Crystal	Space group	System	Functional	Calculated band gap [eV]
cubic Re₃MoO₁₂	Im-3m, cubic	-	LDA	0.00
rhombohedral HfSi₅N₈	R-3m, rhombohedral	lattice fixed to that of GeSi₅N₈	HSE06@PBE	3.20